DFT results

amorphous SiO2 after drying, with 1.4 free OH/nm² and exposed, strained Si centers, surface Si atom (bonded to 3 O, and to O of the adsorbate; 1.6 Å below the adsorbate-free surface's top heavy atom) beside reacted Hf(OMe)4 (split into C3H9HfO3 (on O and Si) and CH3O (on Si)), coverage 0.69 × 10¹⁴ cm⁻² by r2SCAN+rVV10 (remark: one small patch, and a learned potential made the glass; the surface is metastable, as it has a lower form; other products may be lower) => shortest Si–O bond length 1.63 Å, largest bonded Si–O distance 1.66 Å, Si(surface)-O(adsorbate) bond distance 1.67 Å